DFT results

Compound & Symmetry & System & Functional & Remark & Result \\
\hline
Zr3S2Se4 & #164 & - & HSE06+D3(BJ) & - & volume 23 Å3/atom \\
FeTaO4 & #119 & -2.4% biaxial strain in the (001) plane & r2SCAN+rVV10 & - & E(ε) − E(0) 14.36 meV atom⁻¹; half-trace of the in-plane stress tensor (compression negative) -7.718 GPa \\
Ti3GaC & #221 & - & DFT-HSE06 & - & ΔEf -0.7 eV atom⁻¹ \\
Ni2AuPb & #123 & - & DFT-PBEsol & - & elastic-constant Debye temperature TD 228.4 K \\
CdIn2S4 & I-42m & +1.5% shear strain between [001] and [100] & DFT-PBEsol & - & lowest ω_opt(Γ) (< 0 if imaginary) 66.88 cm-1 \\
ordered AlP0.5Sb0.5 & #156 & +3% biaxial strain in the (0001) plane & mBJ+SOC & - & computed energy band gap 0.5 eV \\
CuCNO & #186 & - & DFT-PBEsol & - & ΔEf -0.1 eV atom⁻¹ \\
Cs2ZnF4 & #139 & - & DFT-r2SCAN & - & volume 19 Å3/atom \\
Ba2CoGa & #160 & on the lattice of Ba2PtGa & WC & doubtful & ⟨vF⟩ 1.846 10⁵ m/s \\
La4Hg3Zn & P4/mmm & at 8 GPa & DFT-HSE06 & - & electronic density of states near the Fermi level (within about 0.2 eV) 0.760 states/eV per atom \\
MgSn3S2Se2 & #166 & - & DFT-r2SCAN & - & ΔEf -0.7 eV atom⁻¹ \\
CsLi2BiBr6 & #148 & +1% biaxial strain in the (10-10) plane & DFT-r2SCAN & - & lowest ω_opt(Γ) (< 0 if imaginary) 29.26 cm-1; relative permittivity εr (electronic contribution, averaged over directions) 2.998; long-wavelength index of refraction (isotropic average) 1.732 \\
Mg4GaSn & #123 & - & rVV10 & - & volume 25 Å3/atom \\
ordered Ga0.5Al0.5As0.25Sb0.75 & #160 & - & MACE-MPA-0 (machine-learned potential) & - & lowest ω_opt(Γ) (< 0 if imaginary) 40.73 cm-1 \\
ScTi2PdN & I4/mcm & - & DFT-r2SCAN & - & volume 14 Å3/atom \\
SrRhSi & #129 & - & DFT-PBEsol & - & elastic stiffness constant C33 26.10 GPa; elastic stiffness constant C44 25.78 GPa; Poisson's ratio (Hill) 0.174; aggregate compressional wave velocity VP 4.025 km/s; transverse acoustic velocity vT in polycrystalline form 2.528 km/s; elastic-constant Debye temperature TD 289.6 K \\